Computed values

At the DFT-LDA level, AlCsSO (Imma) (remark: doubtful: the cell and its end members may not have kept one structure) shows a mixing enthalpy with respect to Fd-3m CsAlO2 and Fd-3m CsAlS2 of -66.06 meV per atom.